Q: What does ωB97M-V/SMD//B3LYP-D4 give for the aqueous-phase water attack that breaks the Si-O bond of the Si oxynitride model cluster Si(NHSiH3)(OSiH3)(OH)-OSiH3 (3 further explicit waters, in pure water, associative path) (remark: this method missed its lab check)?
A: The gas-phase electronic energy term in the Gibbs free energy barrier ΔG‡ at 25 °C is 13.3 kJ mol⁻¹, the solvation part of ΔG_act (continuum model, T = 25 °C) is -3.9 kJ mol⁻¹, the ΔZPVE term in ΔG‡ (25 °C) is 16.6 kJ mol⁻¹, the thermal contribution to the activation enthalpy (excluding zero-point energy) at 25 °C is -7.9 kJ mol⁻¹ and the contribution of the entropy of activation to ΔG‡ at 25 °C (−TΔS‡) is 64.5 kJ mol⁻¹.